polar orthorhombic (Pca21) ZrO2 with Ge on 6.25% of the cation sites and Sn on 6.25% of the cation sites (stress-free, one quasi-random Zr28Ge2Sn2O64 cell) was studied in DFT (PBEsol), where its ε<sub>r</sub>^S (static, mean) equals 29.5, its static dielectric constant for E ∥ a (long axis), clamped cell equals 20.9, its ε<sub>b</sub> at fixed strain (static) equals 31.3 and its low-frequency dielectric constant along [001], the polar axis, at constant strain equals 36.3.